ZrNiGe (space group #62), (001) face, 14.6 Å slab by DFT-LDA (remark: doubtful: it includes the strain energy of another functional's geometry) → surface energy 2.68 J/m²